Simulation summary

According to HSE06 (relaxed in HSE06), an O vacancy in amorphous InGaZnO4 (cooled at 3 K/ps) (mean over samples) (remark: a learned potential made the glass; not checked against measurements) has a long-range migration barrier from the deepest site (charge +2) of 1.61 eV.